Relaxed structures from a DFT study of Ge on Sb's site at the Ga core of the 90° Shockley partial in GaSb (F-43m)

They can include metastable forms and reference structures, such as a clean host or a free molecule. Learned potentials proposed many of the starting structures, and made any amorphous part.

The defect in the dipole's cell (Ga288GeSb287, charge -1), relaxed in r2SCAN:
576
Lattice="21.2393 -21.3152 0.0118 23.7565 21.3152 -0.032 0 0 17.3492" pbc="T T T"
Sb 22.124 -18.208 0.011
Ga 24.602 -17.312 0.01
Sb 24.493 -14.655 0.007
Sb 16.976 -14.635 0.009
Ga 19.488 -13.748 0.012
Ga 26.961 -13.723 0.002
Sb 11.883 -11.088 0.021
Sb 19.447 -11.086 0.009
Sb 26.923 -11.081 -0.001
Ga 21.957 -10.206 0.006
Sb 29.428 -7.567 -0.005
Sb 21.986 -7.546 0.007
Ga 24.493 -6.656 0.003
Ga 31.919 -6.705 0.017
Ga 9.308 -6.608 0.018
Ga 16.985 -6.64 -0.001
Sb 31.966 -4.053 0.016
Sb 17.105 -3.982 -0.005
Sb 24.61 -3.995 0.003
Sb 9.222 -3.946 0.022
Ga 4.153 -3.102 0.017
Ga 19.653 -3.107 0
Ga 27.119 -3.097 -0.005
Sb 19.997 -0.46 0.007
Ga 1.232 0.448 0.031
Sb 22.844 3.102 0
Sb 38.351 3.065 0.004
Sb 15.494 3.202 0.014
Ga 17.968 4.037 0.008
Ga 25.368 4.01 -0.003
Ga 40.849 4.02 -0.012
Sb 33.096 6.61 0.023
Sb 18.056 6.674 0.008
Sb 25.494 6.668 -0.001
Ga 35.628 7.532 -0.006
Ga 20.538 7.557 -0.001
Ga 28.016 7.551 0.002
Sb 13.124 10.172 -0.016
Sb 20.57 10.205 0.003
Sb 28.061 10.214 -0.002
Ga 15.606 11.039 0.026
Ga 23.055 11.106 -0.007
Ga 30.579 11.104 0.012
Sb 23.022 13.763 -0.01
Sb 30.558 13.773 -0.005
Ga 18.053 14.571 -0.015
Ga 25.514 14.657 -0.012
Sb 25.412 17.314 -0.02
Ga 20.404 18.182 -0.018
Sb 3.773 -0.447 0.094
Ga 8.614 0.412 0.076
Ga 33.07 3.915 0.069
Sb 15.582 13.677 0.067
Ga 34.466 -3.263 0.188
Ga 14.869 0.646 0.383
Sb 34.984 -0.682 0.693
Ga 12.624 0.556 1.534
Sb 37.623 -0.655 1.918
Sb 13.227 -3.828 2.02
Sb 11.876 3.118 2.041
Sb 30.628 -11.105 2.145
Ga 13.176 -6.514 2.097
Ga 15.854 -3.031 2.135
Sb 31.101 -0.497 2.122
Ga 26.271 0.461 2.094
Ga 42.515 0.472 2.138
Ga 7.04 4.046 2.124
Ga 9.422 7.582 2.099
Sb 21.654 17.288 2.149
Ga 24.123 18.194 2.146
Sb 18.39 -18.191 2.177
Ga 20.883 -17.294 2.18
Sb 20.756 -14.641 2.176
Sb 28.193 -14.628 2.152
Ga 15.66 -13.789 2.178
Ga 23.251 -13.757 2.172
Sb 15.652 -11.1 2.17
Sb 23.204 -11.101 2.17
Ga 33.127 -10.292 2.16
Ga 18.178 -10.203 2.18
Ga 25.694 -10.205 2.171
Ga 10.625 -10.146 2.193
Sb 33.114 -7.665 2.165
Sb 25.717 -7.553 2.17
Sb 18.212 -7.531 2.187
Sb 10.64 -7.449 2.182
Ga 20.74 -6.656 2.178
Ga 28.21 -6.675 2.162
Sb 5.464 -3.963 2.194
Sb 20.862 -3.993 2.185
Sb 28.303 -4.018 2.163
Ga 38.005 -3.27 2.167
Ga 30.797 -3.156 2.187
Ga 23.388 -3.094 2.169
Ga 7.976 -3.017 2.243
Sb 23.721 -0.443 2.152
Ga 18.876 0.436 2.208
Ga 5.092 0.454 2.243
Sb 4.6 3.098 2.167
Sb 19.136 3.093 2.176
Sb 26.63 3.108 2.153
Ga 36.935 3.865 2.166
Ga 21.629 3.995 2.171
Ga 29.2 3.971 2.161
Ga 14.28 4.125 2.154
Sb 29.293 6.646 2.162
Sb 36.885 6.575 2.155
Sb 14.346 6.739 2.172
Sb 21.755 6.652 2.168
Ga 16.837 7.55 2.177
Ga 31.838 7.514 2.205
Ga 24.252 7.561 2.167
Sb 16.851 10.184 2.19
Sb 24.301 10.221 2.165
Sb 31.87 10.209 2.178
Ga 19.325 11.082 2.171
Ga 26.806 11.119 2.165
Sb 19.289 13.73 2.169
Sb 26.788 13.781 2.16
Ga 21.762 14.634 2.16
Ga 29.298 14.688 2.168
Sb 23.776 20.853 2.156
Ga 35.588 -6.819 2.276
Sb 16.388 -0.422 2.273
Sb 34.286 3.013 2.291
Sb 35.561 -4.187 2.376
Sb 7.677 -0.355 2.414
Ga 33.548 0.446 2.61
Ge 12.675 -0.362 3.885
Ga 12.142 -2.768 4.213
Sb 41.229 -0.464 4.244
Ga 29.868 0.45 4.243
Ga 38.655 0.453 4.201
Ga 10.681 4.101 4.22
Sb 22.132 -18.204 4.348
Ga 24.61 -17.308 4.348
Sb 24.486 -14.658 4.342
Sb 16.973 -14.648 4.341
Ga 19.486 -13.76 4.342
Ga 26.965 -13.771 4.335
Sb 19.45 -11.099 4.341
Sb 26.909 -11.125 4.335
Ga 29.391 -10.257 4.32
Ga 21.959 -10.215 4.339
Ga 14.396 -10.146 4.327
Sb 21.99 -7.556 4.339
Sb 29.382 -7.623 4.33
Sb 14.411 -7.454 4.3
Ga 31.882 -6.852 4.334
Ga 24.492 -6.657 4.336
Sb 31.882 -4.234 4.33
Sb 24.608 -4.001 4.332
Ga 4.12 -3.116 4.349
Ga 19.612 -3.084 4.35
Ga 27.111 -3.107 4.328
Sb 3.762 -0.456 4.347
Sb 27.38 -0.452 4.304
Ga 1.255 0.458 4.325
Sb 15.42 3.043 4.281
Sb 22.86 3.103 4.334
Sb 38.32 3.098 4.319
Sb 8.215 3.216 4.322
Ga 17.892 3.962 4.335
Ga 25.385 4.007 4.325
Ga 40.845 4.007 4.306
Sb 18.025 6.621 4.342
Sb 10.656 6.73 4.255
Sb 25.511 6.672 4.328
Ga 20.511 7.523 4.334
Ga 35.629 7.517 4.335
Ga 13.127 7.593 4.337
Ga 28.034 7.567 4.326
Sb 13.118 10.217 4.341
Sb 20.555 10.178 4.334
Sb 28.09 10.241 4.327
Ga 23.04 11.09 4.334
Ga 30.613 11.159 4.336
Sb 23.01 13.747 4.329
Sb 30.632 13.848 4.327
Ga 18.053 14.594 4.347
Ga 25.501 14.643 4.325
Sb 25.389 17.298 4.317
Ga 20.411 18.2 4.313
Sb 11.883 -11.098 4.353
Ga 16.958 -6.597 4.353
Ga 9.4 -6.458 4.355
Sb 39.218 -4.072 4.361
Sb 17.039 -3.927 4.362
Sb 9.465 -3.749 4.354
Sb 19.982 -0.439 4.425
Ga 14.985 0.357 4.384
Ga 22.529 0.451 4.362
Sb 30.43 3.066 4.357
Sb 33.091 6.599 4.405
Ga 15.618 11.027 4.367
Sb 15.604 13.655 4.407
Ga 34.291 -3.29 4.541
Ga 33.053 3.902 4.466
Ga 8.847 0.648 4.677
Sb 33.802 -0.695 5.065
Ga 11.187 0.596 5.564
Sb 31.15 -0.669 6.262
Sb 13.21 -3.835 6.45
Sb 37.666 -0.503 6.434
Ga 42.496 0.457 6.419
Sb 11.816 3.108 6.362
Ga 14.291 3.99 6.449
Ga 9.431 7.57 6.441
Sb 18.363 -18.204 6.512
Ga 20.863 -17.309 6.515
Sb 20.743 -14.652 6.516
Sb 28.192 -14.619 6.519
Ga 23.241 -13.77 6.513
Ga 15.707 -13.736 6.509
Sb 15.676 -11.066 6.492
Sb 23.193 -11.113 6.512
Sb 30.632 -11.107 6.488
Ga 33.118 -10.257 6.521
Ga 10.625 -10.152 6.52
Ga 18.199 -10.192 6.507
Ga 25.683 -10.222 6.502
Sb 25.698 -7.572 6.506
Sb 33.11 -7.629 6.531
Sb 10.639 -7.457 6.516
Sb 18.231 -7.531 6.502
Ga 20.755 -6.655 6.506
Ga 28.191 -6.712 6.501
Ga 13.172 -6.523 6.484
Sb 28.253 -4.068 6.504
Sb 5.441 -3.995 6.505
Sb 20.877 -3.998 6.501
Ga 30.742 -3.271 6.479
Ga 37.963 -3.169 6.509
Ga 23.403 -3.1 6.503
Ga 7.941 -3.044 6.483
Sb 23.748 -0.452 6.517
Ga 4.875 0.45 6.55
Ga 26.254 0.479 6.495
Sb 4.601 3.111 6.507
Sb 19.114 3.086 6.506
Sb 26.611 3.123 6.504
Ga 21.622 3.983 6.499
Ga 29.162 4.009 6.496
Ga 37.04 3.994 6.526
Ga 7.05 4.06 6.513
Sb 14.329 6.642 6.482
Sb 21.75 6.645 6.502
Sb 29.278 6.673 6.505
Sb 36.952 6.662 6.501
Ga 16.811 7.517 6.509
Ga 24.252 7.546 6.497
Ga 31.815 7.553 6.54
Sb 16.841 10.16 6.532
Sb 24.298 10.207 6.498
Sb 31.861 10.234 6.513
Ga 19.322 11.055 6.503
Ga 26.804 11.1 6.496
Sb 19.299 13.701 6.5
Sb 26.778 13.762 6.491
Ga 21.762 14.642 6.496
Ga 29.284 14.662 6.487
Sb 21.658 17.301 6.487
Ga 24.131 18.207 6.485
Sb 23.805 20.869 6.461
Ga 35.596 -6.806 6.58
Sb 35.568 -4.174 6.648
Ga 15.801 -2.998 6.56
Sb 7.355 -0.428 6.593
Ga 18.65 0.445 6.579
Sb 34.519 3.065 6.635
Sb 16.048 -0.34 6.715
Ga 35.237 0.492 6.944
Sb 11.094 -0.396 8.142
Ga 11.725 -2.982 8.534
Ga 30.133 0.452 8.545
Ga 10.694 4.072 8.546
Sb 14.444 -7.504 8.631
Sb 27.547 -0.456 8.597
Sb 41.387 -0.466 8.625
Ga 38.903 0.438 8.553
Sb 30.468 3.095 8.636
Sb 10.65 6.702 8.606
Ga 13.133 7.546 8.646
Sb 22.125 -18.208 8.685
Ga 24.602 -17.312 8.683
Sb 24.493 -14.655 8.681
Sb 16.976 -14.634 8.683
Ga 19.488 -13.748 8.686
Ga 26.961 -13.724 8.675
Sb 11.883 -11.087 8.692
Sb 19.447 -11.086 8.683
Sb 26.923 -11.081 8.674
Ga 14.407 -10.181 8.665
Ga 21.957 -10.206 8.68
Ga 29.415 -10.212 8.655
Sb 29.428 -7.566 8.671
Sb 21.986 -7.546 8.682
Ga 24.494 -6.656 8.678
Ga 31.919 -6.705 8.692
Ga 9.31 -6.605 8.686
Ga 16.985 -6.64 8.675
Sb 31.966 -4.053 8.69
Sb 39.208 -4.102 8.654
Sb 17.106 -3.982 8.667
Sb 24.61 -3.995 8.678
Sb 9.224 -3.943 8.682
Ga 4.156 -3.1 8.687
Ga 19.653 -3.106 8.676
Ga 27.12 -3.098 8.67
Sb 19.999 -0.459 8.673
Ga 1.238 0.448 8.706
Ga 8.626 0.424 8.732
Ga 22.512 0.455 8.659
Sb 8.272 3.102 8.653
Sb 22.846 3.103 8.672
Sb 38.351 3.066 8.679
Sb 15.506 3.227 8.668
Ga 33.07 3.915 8.743
Ga 17.983 4.047 8.674
Ga 25.369 4.011 8.672
Ga 40.849 4.021 8.663
Sb 33.096 6.61 8.697
Sb 18.061 6.681 8.68
Sb 25.495 6.669 8.673
Ga 35.628 7.532 8.667
Ga 20.543 7.561 8.672
Ga 28.017 7.552 8.676
Sb 13.125 10.175 8.658
Sb 20.572 10.208 8.676
Sb 28.062 10.216 8.672
Ga 15.607 11.04 8.7
Ga 23.057 11.108 8.667
Ga 30.58 11.106 8.685
Sb 15.583 13.678 8.742
Sb 23.024 13.765 8.664
Sb 30.56 13.775 8.667
Ga 18.053 14.572 8.659
Ga 25.516 14.659 8.661
Sb 25.415 17.316 8.654
Ga 20.404 18.183 8.657
Sb 3.782 -0.445 8.766
Ga 34.466 -3.263 8.863
Ga 14.954 0.66 9.006
Sb 34.984 -0.682 9.368
Ga 12.659 0.649 9.995
Sb 37.623 -0.655 10.593
Sb 13.229 -3.853 10.669
Sb 11.876 3.142 10.694
Sb 28.194 -14.628 10.826
Ga 23.251 -13.758 10.847
Sb 15.652 -11.101 10.843
Sb 23.205 -11.102 10.845
Sb 30.628 -11.105 10.819
Ga 33.128 -10.293 10.834
Ga 25.695 -10.206 10.846
Sb 33.114 -7.666 10.84
Sb 25.717 -7.553 10.845
Ga 28.211 -6.675 10.838
Ga 13.179 -6.54 10.765
Sb 28.303 -4.018 10.838
Ga 38.004 -3.27 10.842
Ga 23.39 -3.094 10.843
Ga 15.859 -3.046 10.816
Sb 31.101 -0.497 10.797
Sb 23.72 -0.443 10.827
Ga 26.271 0.461 10.769
Ga 42.516 0.473 10.812
Sb 4.601 3.097 10.841
Sb 19.139 3.099 10.848
Sb 26.629 3.108 10.828
Ga 36.935 3.864 10.841
Ga 7.039 4.047 10.792
Ga 21.634 3.998 10.845
Ga 29.2 3.97 10.835
Ga 14.285 4.135 10.808
Sb 29.292 6.645 10.836
Sb 36.885 6.574 10.829
Sb 14.349 6.747 10.843
Sb 21.757 6.654 10.842
Ga 9.422 7.582 10.769
Ga 16.842 7.553 10.849
Ga 24.254 7.562 10.841
Sb 24.301 10.222 10.84
Ga 19.327 11.084 10.845
Ga 26.807 11.119 10.838
Sb 19.29 13.731 10.844
Sb 26.789 13.782 10.834
Ga 21.763 14.635 10.834
Ga 29.299 14.687 10.839
Sb 21.655 17.288 10.823
Ga 24.125 18.194 10.82
Sb 23.778 20.853 10.829
Sb 18.391 -18.191 10.852
Ga 20.883 -17.294 10.855
Sb 20.756 -14.641 10.85
Ga 15.66 -13.789 10.853
Ga 10.624 -10.154 10.866
Ga 18.179 -10.205 10.854
Sb 10.638 -7.457 10.851
Sb 18.213 -7.533 10.861
Ga 20.742 -6.657 10.853
Sb 5.463 -3.964 10.866
Sb 20.865 -3.993 10.859
Ga 30.797 -3.156 10.862
Ga 7.975 -3.019 10.896
Sb 16.408 -0.431 10.924
Ga 18.898 0.442 10.879
Ga 5.1 0.454 10.917
Ga 31.838 7.511 10.879
Sb 16.852 10.187 10.863
Sb 31.868 10.206 10.851
Ga 35.588 -6.819 10.951
Sb 34.286 3.012 10.966
Sb 35.561 -4.187 11.05
Sb 7.695 -0.355 11.076
Ga 33.548 0.446 11.284
Sb 12.663 -0.379 12.541
Ga 12.088 -2.974 12.898
Sb 41.229 -0.464 12.917
Ga 29.868 0.449 12.917
Ga 38.654 0.453 12.876
Ga 10.677 4.097 12.895
Sb 10.656 6.727 12.925
Sb 22.133 -18.204 13.022
Ga 24.611 -17.308 13.023
Sb 24.486 -14.659 13.016
Sb 16.972 -14.648 13.016
Ga 19.486 -13.761 13.017
Ga 26.965 -13.772 13.01
Sb 11.883 -11.101 13.027
Sb 19.45 -11.1 13.015
Sb 26.91 -11.126 13.01
Ga 29.393 -10.259 12.996
Ga 14.396 -10.152 13.002
Ga 21.959 -10.216 13.013
Sb 21.991 -7.557 13.013
Sb 29.383 -7.625 13.005
Sb 14.412 -7.46 12.976
Ga 31.882 -6.853 13.009
Ga 24.493 -6.658 13.01
Ga 16.96 -6.604 13.028
Ga 9.393 -6.494 13.03
Sb 31.882 -4.235 13.005
Sb 39.218 -4.073 13.036
Sb 24.609 -4.001 13.006
Sb 17.046 -3.933 13.039
Sb 9.418 -3.786 13.03
Ga 4.121 -3.116 13.023
Ga 19.619 -3.085 13.024
Ga 27.112 -3.107 13.003
Sb 3.765 -0.457 13.019
Sb 27.38 -0.452 12.979
Ga 1.256 0.458 12.998
Ga 22.529 0.452 13.037
Sb 15.429 3.091 12.956
Sb 22.859 3.104 13.011
Sb 30.43 3.066 13.032
Sb 38.32 3.098 12.994
Sb 8.209 3.22 12.997
Ga 17.913 3.976 13.012
Ga 25.384 4.006 13
Ga 40.845 4.007 12.98
Sb 18.03 6.632 13.017
Sb 25.51 6.671 13.003
Ga 20.517 7.528 13.009
Ga 35.629 7.514 13.009
Ga 13.129 7.59 13.012
Ga 28.033 7.564 13.001
Sb 13.118 10.214 13.016
Sb 20.557 10.181 13.008
Sb 28.086 10.238 13.001
Ga 15.618 11.026 13.042
Ga 23.042 11.092 13.009
Ga 30.61 11.149 13.01
Sb 23.011 13.748 13.004
Sb 30.623 13.837 13.001
Ga 18.053 14.594 13.022
Ga 25.502 14.643 12.999
Sb 25.39 17.298 12.991
Ga 20.411 18.199 12.987
Sb 19.98 -0.438 13.104
Ga 15.149 0.417 13.076
Ga 33.053 3.901 13.141
Sb 33.09 6.598 13.08
Sb 15.603 13.654 13.082
Ga 34.291 -3.29 13.216
Ga 8.803 0.652 13.365
Sb 33.802 -0.695 13.74
Ga 11.082 0.64 14.389
Sb 31.15 -0.669 14.937
Sb 11.817 3.136 15.049
Sb 37.666 -0.504 15.108
Ga 42.496 0.456 15.092
Ga 14.304 3.99 15.148
Ga 9.434 7.562 15.119
Sb 23.804 20.869 15.133
Sb 18.363 -18.204 15.186
Ga 20.863 -17.309 15.189
Sb 20.743 -14.652 15.19
Sb 28.192 -14.62 15.195
Ga 23.241 -13.77 15.188
Ga 15.707 -13.737 15.184
Sb 15.676 -11.067 15.169
Sb 23.193 -11.113 15.186
Sb 30.633 -11.113 15.162
Ga 33.119 -10.259 15.197
Ga 10.624 -10.16 15.197
Ga 18.199 -10.194 15.181
Ga 25.683 -10.222 15.176
Sb 25.699 -7.572 15.181
Sb 33.109 -7.631 15.206
Sb 10.636 -7.465 15.198
Sb 18.232 -7.533 15.178
Ga 20.756 -6.656 15.18
Ga 28.192 -6.712 15.176
Ga 13.173 -6.546 15.168
Sb 28.253 -4.068 15.179
Sb 5.434 -4.001 15.182
Sb 20.879 -3.999 15.177
Sb 13.217 -3.857 15.157
Ga 30.743 -3.271 15.154
Ga 37.963 -3.17 15.184
Ga 7.933 -3.051 15.182
Ga 23.404 -3.1 15.177
Ga 15.81 -3 15.232
Sb 23.747 -0.452 15.193
Ga 4.863 0.448 15.228
Ga 26.253 0.478 15.17
Sb 4.601 3.111 15.183
Sb 19.111 3.085 15.188
Sb 26.611 3.122 15.179
Ga 21.621 3.982 15.176
Ga 29.162 4.008 15.171
Ga 37.04 3.993 15.201
Ga 7.051 4.059 15.196
Sb 14.327 6.642 15.161
Sb 21.749 6.644 15.178
Sb 29.277 6.672 15.18
Sb 36.951 6.662 15.176
Ga 16.811 7.516 15.188
Ga 24.251 7.545 15.172
Ga 31.815 7.55 15.215
Sb 16.84 10.159 15.208
Sb 24.297 10.205 15.173
Sb 31.86 10.231 15.189
Ga 19.322 11.054 15.178
Ga 26.802 11.098 15.171
Sb 19.298 13.701 15.175
Sb 26.776 13.759 15.166
Ga 21.761 14.641 15.17
Ga 29.282 14.656 15.165
Sb 21.658 17.3 15.161
Ga 24.131 18.206 15.16
Ga 35.596 -6.807 15.255
Sb 35.568 -4.175 15.323
Sb 7.341 -0.438 15.284
Ga 18.652 0.444 15.264
Sb 34.519 3.065 15.31
Sb 16.045 -0.342 15.438
Ga 35.238 0.492 15.619
Sb 11.103 -0.393 16.913
Ga 11.723 -2.99 17.234
Ga 38.904 0.438 17.228
Ga 30.132 0.452 17.219
Ga 14.407 -10.181 17.342
Ga 29.415 -10.214 17.329
Sb 14.444 -7.504 17.319
Sb 39.208 -4.103 17.328
Sb 27.547 -0.455 17.271
Sb 41.387 -0.467 17.299
Ga 22.51 0.454 17.335
Sb 8.271 3.095 17.333
Sb 30.468 3.095 17.311
Ga 10.694 4.064 17.252
Sb 10.649 6.696 17.287
Ga 13.131 7.543 17.327
